Simulation summary

At the r2SCAN+rVV10 level, the (10-12) surface of La3AgSnS7 (P63) shows a surface energy σ of 0.8 J m⁻².

At the r2SCAN+rVV10 level, CaIrO3-type aluminum(III) oxide shows a conduction-band density of states effective mass of 0.38 m₀, a valence-band DOS effective mass of 2.49 m₀, a minimum energy separation to the next conduction band for states near the CBM of 2.04 eV, an effective electron mass m_n* in the direction of lowest mass of 0.34 m₀, a m*_e along the heaviest axis of 0.42 m₀ and a splitting between the spin-up and spin-down conduction band minima of 0.00 eV.

According to DFT (r2SCAN), Sc₂Al (P6₃/mmc) has a compression modulus of 74 GPa.

At the r2SCAN0 level, Ba₇YAl₁₆O₃₂ (P1) (remark: the magnetic order is undecided) shows a magnetic moment of 0.0 Bohr magnetons per atom.

At the DFT (r2SCAN) level, ScSiO₃ (P3̄1m) shows a rigidity modulus of 65 GPa and a Young's modulus (Y) of 168 GPa.

At the r2SCAN+rVV10 level, the (001) surface of Ba₂Lu(BO₃)₂Cl (P2₁/m) shows an ionisation energy of 4.8 eV.

At the r2SCAN+U level, CaV2O6 (C2/m) shows a magnetic moment of 0.0 Bohr magnetons per atom.

According to DFT (r2SCAN), Mo12GeSi3 (Pmmm) has a cell volume per atom of 15 Å^3/atom.